{"compound": "CoGa₅Ta₂", "space_group": "C222, orthorhombic", "method": "MACE-MPA-0 (machine-learned potential)", "polycrystalline shear modulus in the Voigt-Reuss-Hill approximation [GPa]": 60.79, "Young's modulus (Voigt–Reuss–Hill average) [GPa]": 161.3, "maximum zone-centre phonon frequency ω_max of the modelled cell [cm-1]": 227.9, "formation energy referenced to the I4/mmm phases of TaCo₃ and TaGa₃ [meV/atom]": 29.78, "Poisson's ratio from the Hill-averaged bulk and shear moduli": 0.326, "vL (polycrystal) [km/s]": 4.728}